| formula | space group | case | functional | result |
|---|---|---|---|---|
| Cs2CaCdBi2 | P-4m2 | - | N12 | computed band-gap energy 0.18 eV |
| Na2MnSnS4 | I-4 | cell parameters taken from Na2MnSnSe4 | GGA-PBEsol | magnetic moment 0.00 μ_B/atom |
| HfBe2 | P6/mmm | - | HSE06 | electronic density of states near the Fermi level (within about 0.2 eV) 0.403 states/eV per atom; ⟨v_F⟩ 6.613 10⁵ m/s |
| Sn2GeSi | C2/m | - | r²SCAN | unit-cell parameter a 14.06 Å; cell parameter along the b axis 4.264 Å; unit cell dimension c 7.490 Å; crystal density 5.077 g/cc; mean nearest-neighbour distance 2.526 Å; interaxial angle β in the conventional cell 99.81 degrees |